Formula	Space group	Method	Remark	Formation energy [eV per atom]
ordered Ba0.5Ca0.5Mg2Bi2	Cmme	PET-MAD-S 1.6 (machine-learned potential)	-	-0.7
AgCuHgGeS4	I-4	r2SCAN	-	-0.3
InGa2Al3P6	R3	r2SCAN	-	-0.6
ordered HgSn0.5Si0.5P2	I-4	PET-OMAD-S+D3(BJ) (machine-learned potential)	-	0.0
FeRu3	I4/mmm	PBEsol	not the ground state	0.1
Pd3Al	I4/mmm	r2SCAN	-	-0.6
Cd3MgS2Te2	R3m	r2SCAN	-	-0.8
CoRuP2	P21/m	PBEsol	-	-0.7